Calculated properties

Be2CoNi (R-3m)
functional: DFT (r2SCAN)
density: 6.59 g/cm³
energy above competing phases: -3 meV/atom
cohesive energy: 4.60 eV/atom
states at Fermi level: 0.30 per eV per atom

GdBiSc2O6 (Pmn21)
functional: DFT (r2SCAN)
remark: the magnetic order is undecided
largest atomic moment: 6.85 μB
magnetisation: 0.64 T
lead of parallel spins over the best other order: 0.0 meV per magnetic atom